First-principles data

Formula & Space group & Functional & Volume [Å³ per atom] \\
\hline
trigonal CoPt2Ni3 & P3m1 & PET-OMat-S (machine-learned potential) & 12.7 \\
trigonal BaGa2Ge2 & P-3m1 & PBEsol & 24.5 \\
tetragonal CoAg3Zn4 & P4/mmm & PBEsol & 14.2 \\
monoclinic In2Ga2AlP4Sb & Pm & r2SCAN & 24.0 \\
monoclinic TaW5 & C2/m & PET-MAD-S 1.6 (machine-learned potential) & 16.2 \\
tetragonal Hf3Te & I-4 & HSE06 & 22.1 \\
monoclinic Cu8LiZn5 & C2/m & PET-MAD-S 1.6 (machine-learned potential) & 12.2 \\
tetragonal ordered Hf0.5Ti0.5O2 & I41md & SevenNet-l3i5 (machine-learned potential) & 11.7 \\
LaAl3S6 & R3 & PBEsol & 19.0 \\
orthorhombic Ag2InSbSe4 & Aem2 & r2SCAN & 28.5 \\
hexagonal WNiP & P-62m & MACE-MPA-0 (machine-learned potential) & 12.2 \\
La3Al4Ge2 & C2/m & PBEsol & 23.4 \\